* cubic BaTiO3 in Pm-3m, [110] axis strained uniaxially by +0.5%: PET-OMAD-S (machine-learned potential) energy relative to the unstrained cell 0.275 meV/atom, uniaxial stress, positive in tension 1.389 GPa
* Zn4S3O in P3m1, biaxially strained by +2% in the (0001) plane, cell otherwise fixed: PBE+D3(BJ) energy relative to the unstrained cell 8.072 meV/atom, mean in-plane stress, positive in tension 3.416 GPa
* TiSn2S3Se3 in P3m1, -0.8% (0001) biaxial strain: vdW-DF energy relative to the unstrained cell 1.304 meV/atom, mean in-plane stress, positive in tension -0.956 GPa
* Bi-IV, [010], [100] shear strain component = +1.8%: PBE energy relative to the unstrained cell 0.561 meV/atom, shear stress 0.270 GPa
* Sc6InSnC2 in Fm-3m, +1% uniaxial strain along [110]: MACE-MPA-0 (machine-learned potential) energy relative to the unstrained cell 1.141 meV/atom, uniaxial stress, positive in tension 1.951 GPa
* Cr2F5 in C2/c, -2.25% [010] uniaxial strain, lateral dimensions fixed: PET-OMat-S (machine-learned potential) energy relative to the unstrained cell 2.950 meV/atom, uniaxial stress, positive in tension -3.044 GPa
* InGaSb2 in P3m1, -1% (0001) biaxial strain: rSCAN energy relative to the unstrained cell 2.063 meV/atom, mean in-plane stress, positive in tension -1.051 GPa
* hexagonal FeTe in P63/mmc, +1% [0001] uniaxial strain, lateral dimensions fixed: MACE-MPA-0 (machine-learned potential) energy relative to the unstrained cell 0.681 meV/atom, uniaxial stress, positive in tension 1.159 GPa
* Ta2WCN2 in Amm2, +2.4% (100) biaxial strain: PET-MAD-S 1.6 (machine-learned potential) energy relative to the unstrained cell 23.64 meV/atom, mean in-plane stress, positive in tension 14.51 GPa
* CoAl3 in P4/mmm, +2.4% (001) biaxial strain: PBEsol (remark: doubtful) energy relative to the unstrained cell 9.811 meV/atom
* In2PAs in Cm, [100] axis strained uniaxially by -2%: MACE-MPA-0 (machine-learned potential) energy relative to the unstrained cell 2.323 meV/atom, uniaxial stress, positive in tension -1.322 GPa
* Na2TiWO6 in R3, [11-20] axis strained uniaxially by -0.5%: PBE energy relative to the unstrained cell 0.134 meV/atom, uniaxial stress, positive in tension -0.671 GPa